Computed values

r2SCAN run on InGaZnO4 (amorphous), Ga atom (bonded to 4 O; 3.55 Å from the defect) at an O vacancy holding one H (charge +1; as H on metal; the missing O was bonded to 2 In, 1 Ga and 1 Zn; nearest metals Ga at 1.7 Å, In at 2.4 Å, Zn at 2.6 Å, In at 2.8 Å and Zn at 3.2 Å) (remark: such values missed their lab check; a learned potential made the glass) finished: quadrupole coupling C_Q of ⁷¹Ga = 12.7 MHz, field-gradient asymmetry η = 0.23